Calculated properties

* clean Mo(110), N atom (bonded to 3 F, and to Mo of the surface) of intact adsorbed NF3, areal coverage of 0.89 per square nanometer: r2SCAN ΔSCF on r2SCAN+rVV10 geometries (remark: not checked against measurements; at best metastable, as a reacted form is lower) N 1s BE shift from N with 3 bonded F neighbors in NF3 vapor (WF of the adsorbate-free surface added) -4.77 eV, initial-state N 1s binding energy shift (vs. N bound to 3 F in gaseous NF3, work function of the adsorbate-free surface added) 1.06 eV, core-hole screening part of ΔEB(N 1s) relative to N coordinated by 3 F in NF3(g), with the adsorbate-free work function Φ added -5.83 eV
* dried amorphous SiO2, with strained, exposed Si and 1.4 free OH per nm², N atom (in C6H18MoN3; bonded to 2 C and Mo; one of 3 alike) of reacted Mo(NMe2)4 (split into C6H18MoN3 (on O) and C2H6N (on Si)), coverage 0.69 per nm²: PBEsol ΔSCF on r2SCAN+rVV10 geometries (remark: not checked against measurements; one small patch, and a learned potential made the glass; the surface is metastable, as it has a lower form; other products may be lower) core-level N 1s binding-energy shift (relative to N bonded to 2 C and Mo in gaseous Mo(NMe2)4) 0.25 eV
* hydroxylated monoclinic HfO2(-111) surface (2.3 terminal OH/nm², 2.3 bridging OH/nm²), N atom (bonded to 3 C, and to Hf of the surface) of intact adsorbed NMe3, areal coverage of 0.76 per square nanometer: HSE06 ΔSCF on r2SCAN+rVV10 geometries (remark: not checked against measurements) core-level N 1s binding-energy shift (relative to N bonded to 3 C in gaseous NMe3) 0.10 eV
* SiO2/GaN structure with polar interfaces, N atom (bonded to 4 Ga at 1.92 to 1.99 Å; 2.4 Å from the defect's centre; 6.0 Å into the GaN from the interface at the N face (000-1) of GaN) at interstitial H (charge -1; 4.6 Å into the GaN from the interface at the N face (000-1) of GaN) in a stack: HSE06 ΔSCF (remark: atoms' shifts narrowly missed their lab check; one small model of the interface) N 1s BE shift vs. the same atom without the defect -0.55 eV
* Ru(0001) surface with a 1/4 ML p(2×2) oxygen adlayer in hcp hollow sites, N atom (bonded to 3 C, and to Ru of the surface) of intact adsorbed NMe3, areal coverage of 0.99 per square nanometer: PBEsol ΔSCF on r2SCAN+rVV10 geometries (remark: not checked against measurements) core-level N 1s binding-energy shift (relative to N bonded to 3 C in gaseous NMe3, after adding the adsorbate-free surface's work function) 0.27 eV
* wurtzite gallium(III) nitride, F_N-B_Ga, charge 0, atom: N with 1 B at 1.61 Å and 3 Ga at 1.95 to 2.01 Å, 1.6 Å from the defect: r2SCAN ΔSCF (remark: such values missed their lab check) binding-energy shift of the N 1s photoemission peak from its position in the defect-free material 0.22 eV, N 1s BE shift due to initial-state effects, relative to the perfect lattice 0.12 eV, screening contribution to the N 1s binding-energy shift with respect to the pristine crystal 0.10 eV
* diamond-cubic germanium, F_i-N_Ge, at the measured lattice, charge 0, atom: N with 3 Ge at 1.94 to 1.96 Å and 1 F at 2.45 Å, part of the defect: r2SCAN ΔSCF (remark: such values missed their lab check; one k-point can split like atoms by about 0.3 eV) N 1s core-level shift with respect to N_Ge in the -1 charge state 0.20 eV, N 1s BE shift due to initial-state effects, relative to the N-on-Ge defect at q = -1 0.17 eV, final-state component of the N 1s CLS (vs. N_Ge with q = -1) 0.03 eV
* bare Ir(111), N atom (in NH2; bonded to 2 H, and to 2 Ir of the surface; one of 2 alike) of the adsorbed product of the step N2H4 → NH2* + NH2* (N2H4 dissociates at its N-N bond), coverage 0.98 per nm²: PBEsol ΔSCF on r2SCAN+rVV10 geometries (remark: not checked against measurements; the product may have lower forms) binding-energy shift ΔEB of the N 1s level from that of N bound to 2 H and one N in gaseous N2H4 after addition of the adsorbate-free surface's work function φ -1.61 eV
* wurtzite zinc(II) oxide (P63mc), H_i-N_O, charge 0, atom: N with 1 H at 1.03 Å and 4 Zn at 2.02 to 2.03 Å, part of the defect: PBEsol ΔSCF on r2SCAN geometries (remark: such values missed their lab check) N 1s core-level shift with respect to N_O in the -1 charge state 1.83 eV
* Si(100)-(2×1), with one Cl on each dimer atom, N atom (bonded to 3 C; one of 2 alike) of intact adsorbed 1,3-dimethylimidazol-2-ylidene, coverage 0.85 per nm²: HSE06 ΔSCF on r2SCAN+rVV10 geometries (remark: not checked against measurements; a bond of the surface opens; less sure, as electrons probably drifted into a level that the hole pulls down) core-level N 1s binding-energy shift (relative to N bonded to 3 C in gaseous IMe) 1.08 eV
* bare Rh(111), N atom (bonded to 2 H and C, and to Rh of the surface) of intact adsorbed MeNH2, coverage 1.01 per nm²: PBEsol ΔSCF on r2SCAN+rVV10 geometries (remark: not checked against measurements) core-level N 1s binding-energy shift (relative to N bonded to 2 H and C in gaseous MeNH2, after adding the adsorbate-free surface's work function) 0.00 eV
* SiO2/Si3N4 interface model 2, N atom (bonded to 3 Si at 1.68 to 1.82 Å; 2.8 Å from the defect's centre; 6.6 Å into the amorphous Si3N4 from the interface) at an N dangling bond (backed by two Si) (charge -1; 5.1 Å into the amorphous Si3N4 from the interface) in a stack: r2SCAN ΔSCF on HSE06 geometries (remark: atoms' shifts narrowly missed their lab check; one small model of the interface) N 1s BE shift vs. the same atom without the defect -0.89 eV